DFT results

Q: What does PBEsol give for F₆MoV (R3̄, rhombohedral) (+2.25% uniaxial strain along [11-20], other dimensions held)?
A: The maximum spin magnetic moment on a single atom is 1.852 μ_B, the strain energy is 1.139 meV per atom and the uniaxial stress (+ tensile, − compressive) is 1.173 GPa.

Task: estimate the r²SCAN result for ordered Sc₀.₈₇₅In₀.₁₂₅N (P4/mmm, tetragonal).
Answer: E_form -1.9 eV per atom

Task: estimate the PBEsol result for N₂TaY (P6₃/mmc, hexagonal).
Answer: V/N 12 A^3/atom

Q: What does r²SCAN give for AuAgS4 (P2/c)?
A: The transverse sound velocity v_t of the polycrystalline aggregate is 1.829 km s⁻¹ and the θ_D from elastic constants is 221.1 K.